Calculated properties

RhIr$_{3}$ (C2/m, No. 12), neutral Ir-site vacancy (V$_\text{Ir}$) (site 2 of 3), supercell of 32 atoms, under iridium-rich conditions by DFT-HSE06 (remark: doubtful: it includes the strain energy of another functional's geometry) -> E$_{f}$ 2.02 eV
ordered InAs$_{0.5}$Sb$_{0.5}$ (P1, No. 1), neutral Sb-site vacancy (V$_\text{Sb}$) (site 2 of 2), 32-atom cell, chemical potentials of the pure elements by DFT-HSE06 (remark: doubtful: it includes the strain energy of another functional's geometry) -> E$_{f}$ 2.73 eV
MgSc2Zn (P4mm), neutral Mg vacancy, 32-atom cell, from the pure elements by DFT-HSE06 (remark: doubtful: it includes the strain energy of another functional's geometry) -> E$_{f}$ 1.79 eV
NbW2ReSe8 (Imm2), neutral Se vacancy (site 4 of 4), 24-atom cell, from the pure elements by r2SCAN+rVV10 -> E$_{f}$ 3.09 eV
SnAg$_{4}$La (F-43m, No. 216), neutral Sn-on-Ag antisite defect (Sn$_\text{Ag}$), 24-atom cell, chemical potentials of the pure elements by AM05 (remark: doubtful: it includes the strain energy of another functional's geometry) -> E$_{f}$ 0.17 eV
MgCa$_{3}$O$_{4}$ (Pmmm, No. 47), neutral interstitial Mg (Mg$_\text{i}$), 32-atom cell, chemical potentials of the pure elements by DFT-HSE06 (remark: doubtful: it includes the strain energy of another functional's geometry) -> E$_{f}$ 5.32 eV
ordered ZnS$_{0.5}$Se$_{0.25}$Te$_{0.25}$ (P3m1, No. 156), neutral Se-on-S antisite defect (Se$_\text{S}$) (site 2 of 4), 48-atom cell, chemical potentials of the pure elements by r2SCAN+SOC (remark: doubtful: it includes the strain energy of another functional's geometry) -> E$_{f}$ 0.21 eV
ordered Cd$_{0.5}$Zn$_{0.5}$Se (R3m, No. 160), neutral Cd-on-Zn antisite defect (Cd$_\text{Zn}$) (site 1 of 2), 32-atom cell, chemical potentials of the pure elements by vdW-DF-cx (remark: doubtful: it includes the strain energy of another functional's geometry) -> E$_{f}$ 0.13 eV
ordered Rb$_{0.8}$K$_{0.2}$H (R-3m, No. 166), neutral H-site vacancy (V$_\text{H}$) (site 2 of 3), 40-atom cell, chemical potentials of the pure elements by mBEEF (remark: doubtful: it includes the strain energy of another functional's geometry) -> E$_{f}$ 1.24 eV
ordered Cs$_{0.5}$Na$_{0.5}$C (Pbcm, No. 57), neutral Na-site vacancy (V$_\text{Na}$), 32-atom cell, chemical potentials of the pure elements by DFT-PBEsol -> E$_{f}$ 3.15 eV
Pt$_{2}$Sn$_{2}$TiSe$_{10}$, neutral Se-site vacancy (V$_\text{Se}$) (next to 1 Sn and 2 Ti) in a sheet, 30-atom cell, chemical potentials of the pure elements by DFT-r2SCAN -> E$_{f}$ 1.81 eV
Zn4SSe3 (P3m1), neutral Se vacancy (site 2 of 3), 32-atom cell, from the pure elements by PET-MAD-S 1.6+D3(BJ) (machine-learned potential) -> E$_{f}$ 3.96 eV